DFT (PBEsol) predicts that ZrNbFe2 (#123) has a computed bandgap of 0.00 eV.
PET-OMat-S (machine-learned potential) gives HfNbO4 (I41md) a lowest Γ-point phonon frequency excluding acoustic modes (imaginary reported as negative) of 83.95 1/cm.
rev-vdW-DF2 gives Hf2SiS6 (#162) an average lattice thermal conductivity at 300 K of 4.732 W/(m K), a lattice thermal conductivity κ_⊥ (normal to c) at 300 K of 6.323 W/(m K) and an average lattice thermal conductivity of the isotopically pure crystal at 300 K of 4.745 W/(m K).
rev-vdW-DF2 predicts that SrHg2In2 (#139) has a ΔE_f of -0.35 eV/atom.
LC-ωPBE gives Zn3Se2Te (#44) (+3% (001) biaxial strain) a computed bandgap of 6.43 eV.
PET-OMat-S (machine-learned potential) gives K2Na2OSe (#99) (+0.8% (100) biaxial strain) a cell volume per atom of 23.8 Å3/atom.
DFT (PBEsol) gives cinnabar-type HgTe a cell parameter a of 4.512 Å, a c of 10.16 Å, a density of 9.131 g/cc and an average nearest-neighbour interatomic distance of 2.736 Å. Experiment gives HgTe (zincblende, F-43m) a density of 8.12 g/cm³ (calculated from unit cell).
DFT-LDA gives Mn2OsC6As6 (#162) a net magnetic moment μ of 0.67 μ_B/atom.
DFT (r2SCAN) predicts that Ir4PdAuZn6 (#139) (+2% [001] uniaxial strain) (remark: without LO-TO splitting) has a highest phonon wavenumber at q = 0 (without LO–TO splitting) of 235 1/cm.
DFT (PBEsol) gives Ti6Cd2Cu (#69) (+0.75% [010] uniaxial strain) a lowest Γ-point phonon frequency excluding acoustic modes (imaginary reported as negative) of 88.55 1/cm.
DFT (r2SCAN) predicts that MgCdO2 (#166) (+1.6% (0001) biaxial strain) has a computed direct band gap of 2.414 eV.
DFT (PBEsol) predicts that D022 MoNi3 (#139) (remark: without LO-TO splitting) has a highest phonon wavenumber at q = 0 (without LO–TO splitting) of 265 1/cm.
HSE12 predicts that Co2NiGe2 (R3m) has a density of states within about 0.2 eV of the Fermi energy of 0.317 states/eV per atom.
PBEsol+DMFT predicts that L12 MnNi3 (+1.6% (001) biaxial strain) has a max. long-lived d moment (PM state) of 3.470 Bohr magnetons and a maximum equal-time d-shell moment of 3.644 Bohr magnetons.
SevenNet-0 (machine-learned potential) gives TiTa5C3 (#146) a second-order elastic constant C44 of 55.45 GPa, a Poisson's ratio ν_H in the Hill approximation of 0.355, a polycrystalline longitudinal sound velocity of 5.027 km s⁻¹, a v_t (polycrystal) of 2.383 km s⁻¹ and a Debye temperature derived from elastic moduli of 332.1 K.
MACE-MPA-0 (machine-learned potential) predicts that Ga2Al3N5 (R3m) has a lowest Γ-point phonon frequency excluding acoustic modes (imaginary reported as negative) of 91.56 1/cm.
r2SCAN+SOC predicts that Cd2Zn2STe2Se (#6) has a computed direct band gap of 0.395 eV.
DFT (r2SCAN) gives MgIn2Cl4 (#12) a mean high-frequency relative permittivity of 3.942 and a static refractive index n(0) averaged over directions of 1.985.
optPBE-vdW gives Rb2InLuS4 (#10) a harmonic mean of the directional hole effective masses of 0.577 m_e.
DFT (PBEsol) gives CaGeO2S (#99) a cell volume per atom of 14.7 Å3/atom.
DFT (PBEsol) gives Na2In2S3Se (#5) (remark: without LO-TO splitting) a highest phonon wavenumber at q = 0 (without LO–TO splitting) of 325 1/cm.
DFT (PBEsol) gives MoNi6In (#123) a bulk modulus of 210 GPa.
DFT (r2SCAN) predicts that Ta2Al3 (#83) has a density of 9.077 g/cc, an average nearest-neighbour interatomic distance of 2.703 Å, a cell parameter a of 6.305 Å, a c of 4.076 Å and an avg. NN distance at the Ta site (12 neighbors) of 2.848 Å.
DFT-LDA gives ScNi (#166) a density of states within about 0.4 eV of the Fermi energy of 0.675 states/eV per atom.